First-principles data

| Formula | Symmetry | Theory | Energy of formation [eV per atom] |
|---|---|---|---|
| cubic ScZr₃N | #221 | r2SCAN | -0.8 |